Computed values

Within PBE0-D3(BJ)//ωB97X-D3(BJ), the gas-phase dissociative ionization e⁻ + GeCl3(NEt2) → GeCl2(NEt2)⁺ + Cl + 2 e⁻ (remark: not checked against measurements) is found to have a thermochemical threshold E_th(0 K) of 10.93 eV.
A Zn atom (bonded to 5 O; 2.54 Å from the defect) at interstitial H (charge -1; as a hydroxyl; nearest metals Zn at 2.4 Å, Zn at 2.5 Å, Zn at 2.5 Å, Zn at 2.5 Å and Zn at 2.6 Å) in amorphous In-Zn mixed oxide with a molar In-to-Zn ratio of 1:5 was studied in HSE06 on r²SCAN geometries (remark: such values missed their lab check; a learned potential made the glass; it may ionize in a larger cell; metals trap two of the electrons, and in HSE06 such forms are almost never as stable as charge +1), where its ⁶⁷Zn NQCC (C_Q) equals 25.4 MHz.
Within r²SCAN ΔSCF on r²SCAN+rVV10 geometries, a surface Al atom (bonded to 3 O, and to N of the adsorbate; 0.5 Å above the adsorbate-free surface's top heavy atom) beside the adsorbed product of the step SiMe2(NMe2)2 → SiMe2(NMe2)* + NMe2* on clean (0001) face of Al₂O₃ in the alpha phase (coverage 0.73 per nm²) (remark: its lab check passed, but had no case like this; the product may have lower forms) is found to have a ΔBE(Al 2p3/2) vs. the substrate peak of -1.55 eV, an Al 2p3/2 CLS in the initial-state approximation, relative to the substrate peak of -1.81 eV and a ΔBE_final(Al 2p3/2) vs. substrate peak of 0.26 eV.
Within DD-PBE0 on r²SCAN geometries, an isolated Ca atom dissolved in a-SiOC (9% C, no H) (charge 0, mean over cells' lowest sites) (remark: not checked against measurements; the glass is a bond-switching model) is found to have a solution energy relative to a free Ca atom of -3.14 eV.
Within HSE06 on r²SCAN geometries, an In atom (neighbours O at 2.07, 2.09, 2.11 and 2.18 Å; nearest metal Zn at 3.25 Å; 2.33 Å from the defect) at an O vacancy (charge +1; the missing O was bonded to 1 In, 1 Ga and 1 Zn; nearest metals Ga at 1.7 Å, In at 2.3 Å, Zn at 2.4 Å, In at 2.9 Å and Zn at 3.2 Å) in amorphous 4:2:3 indium-gallium-zinc oxide (remark: a learned potential made the glass; it may ionize in a larger cell; this form is never the stable one in HSE06) is found to have a s contribution to the local spin moment in the PAW sphere of 0.011 electrons, a p-orbital spin population in the atom's PAW sphere of 0.007 electrons and a d contribution to the atomic spin moment inside the PAW sphere of 0.005 electrons.
Si_Cu at the (211) twin boundary in θ-CuAl₂ (one solute atom per 0.74 nm²) was studied in r2SCAN meta-GGA (remark: not checked against measurements), where its change in ideal work of separation per segregant atom, Rice-Wang thermodynamic model, segregant at its most favourable site on either fracture surface (negative if embrittling) equals -0.73 eV, its W_sep(segregated) − W_sep(clean), solute at the lowest-energy site on either fracture surface equals -0.16 J/m^2 and its FS segregation energy of the solute from a substitutional site in bulk CuAl₂, minimum-energy site on either fracture surface (negative = bound) equals -0.89 eV.
The Hᵢ–V(O) pair in beta-gallia in C2/m, monoclinic (on the O site with 3 Ga neighbours at a mean 1.91 Å, net spin 1 μB at charge +2 and 0 μB at charge +1, in a metastable form at charge +1) was studied in DD-r²SCAN (remark: one charge is never the lowest (negative U); the pair isn't bound at some charges; from an extrapolated curve; such barriers missed their lab check, and real ones can be far lower), where its classical e⁻ capture barrier (CCD curve crossing, q_initial = +2) equals 0.40 eV.
Within r²SCAN+rVV10, the band of the skeletal bend at N bonded to two C and Hf (mixed with the skeletal bend at Hf bonded to two N and two O; 2 modes per cell) at the reacting site after the step O-H* + O-Hf(NEtMe)3* → (O)2Hf(NEtMe)2* + HNEtMe (earlier: Hf(NEtMe)4 binds at O-H and loses NEtMe as HNEtMe) on SiO₂ (amorphous, surface OH: 4.1 nm⁻²) (1.5 nm² cell) (remark: one small patch, and a learned potential made the glass; the product may have lower forms) is found to have a relative contribution of the named vibration to the band of 42 %.